DFT results

1. Au<sub>3</sub>CsSe<sub>2</sub> in P-3m1, under biaxial strain of -2.25% in the (10-10) plane, other dimensions fixed: DFT-PBEsol softest optical mode frequency at q = 0 (negative if unstable) 39.57 cm^-1, mean clamped-ion dielectric constant 7.449, polarization-averaged long-wavelength refractive index 2.729
2. Hf<sub>2</sub>ZrSSe<sub>5</sub> in P3m1, +1% strain along the [0001] axis, no transverse cell relaxation: r²SCAN+rVV10 softest optical mode frequency at q = 0 (negative if unstable) 16.92 cm^-1
3. Hf<sub>2</sub>SeSCl<sub>4</sub> in P4/mmm: PET-MAD-S 1.6 (machine-learned potential) softest optical mode frequency at q = 0 (negative if unstable) -56.93 cm^-1
4. L12 Pd<sub>3</sub>La in Pm-3m, -1% (001) biaxial strain: DFT-PBE softest optical mode frequency at q = 0 (negative if unstable) 90.17 cm^-1